Calculated properties

| Formula | Space group | Functional | Result |
|---|---|---|---|
| Ba₂Ag₂USe₅ | C2/m, #12 | r²SCAN+rVV10 | largest magnetic moment from the spin density integrated over an atomic sphere 2.03 Bohr magnetons |
| Sr₂Al₃ | Fdd2, #43 | r2SCAN | spectral width of the indefinite-permittivity range 0.00 eV; average interband ε₂ between 800 and 2500 nm 37 |
| Y₅Cu₂Te | I4/mcm, #140 | r2SCAN | occupation n_4d per Y atom 2.2; occupied Y 4d band center relative to the Fermi level -1.64 eV; occupation n_3d per Cu atom 9.6; occupied Cu 3d band center relative to the Fermi level -3.24 eV; occupation n_5s per Te atom 1.6; occupied Te 5s band center relative to the Fermi level -12.66 eV |
| Tl2AgCo3F12 | R-3m | r²SCAN+U | unsigned quadrupole coupling constant (QCC) of Co 162 MHz; highest nuclear quadrupole resonance frequency of cobalt 34.6 MHz |
| Ba₂AgSb₂ | C2/m, #12 | r²SCAN+rVV10 | total DOS at the Fermi energy calculated with SOC 0.015 per eV per atom |
| Mn₂GeTe₄ olivine | - | r²SCAN+rVV10 | total DOS at the Fermi energy calculated with SOC 0.10 per eV per atom |
| BaMo₂(PO₄)₃ | R-3c, #167 | r²SCAN+U | unscreened Drude plasma energy 0.41 eV; lowest plasmon energy 0.57 eV; spectral width of the transmission window above the plasmon 0.00 eV; solar absorptance at zero transmittance 92 %; light transmittance τ_v of a 10 nm layer 96 %; average interband ε₂ between 800 and 2500 nm 0.99 |
| Y₂Ti₂Si₂C | I4/mmm, #139 | r2SCAN | V/N 18.4 Å^3/atom |
| Y₁₂Co₆Ni | Im-3, #204 | r2SCAN | formation energy from the elements -0.02 eV atom⁻¹ |
| Rb₃K₂BaBr₆ | C2/m, #12 | r²SCAN+rVV10 | occupation n_4p per Rb atom 6.0; occupied Rb 4p band center relative to the Fermi level -14.18 eV; occupation n_3p per K atom 5.8; occupied K 3p band center relative to the Fermi level -16.85 eV; occupation n_5p per Ba atom 5.8; occupied Ba 5p band center relative to the Fermi level -15.85 eV |
| CrMnAl4 | P4/mmm | r2SCAN | plasma frequency 4.09 eV; root-mean-square Fermi velocity 5.41 ×10⁵ m/s; resistivity–mean free path product (ρλ) 17.2 ×10⁻¹⁶ Ω m²; plasma frequency along the direction where it is lowest 1.72 eV; maximum Drude plasma frequency 4.86 eV; resistivity scaling figure of merit ρλ for the best axis 12.1 ×10⁻¹⁶ Ω m² |
| Sr₃Pt₈Au | R3m, #160 | r2SCAN | reflectance (λ = 450 nm) 52 %; reflectance (λ = 550 nm) 57 %; reflectance (λ = 633 nm) 59 %; reflectance (λ = 650 nm) 60 % |